First-principles data

| Crystal | System | Theory | Mean Mn-N bond length [Å] | Shortest intermolecular C-C contact [Å] | Shortest intermolecular H-H contact [Å] | Shortest intermolecular C-H contact [Å] |
|---|---|---|---|---|---|---|
| solid Mn(tmeda)(C4H14NSi2)2 (C4H14NSi2 has SMILES C[SiH](C)[N-][SiH](C)C) | molecular crystal, SG P21/c, 4 f.u./primitive cell | rev-vdW-DF2 | 2.157 | 3.26 | 2.16 | 2.87 |